Computed values

Formula  Space group  Method  Mixing enthalpy with respect to F-43m ZnTe and F-43m ZnS [meV atom⁻¹]
ordered ZnTe<sub>0.75</sub>S<sub>0.25</sub>  P-43m  PBEsol  42.20
ordered ZnTe<sub>0.25</sub>S<sub>0.75</sub>  P-43m  PBE  52.05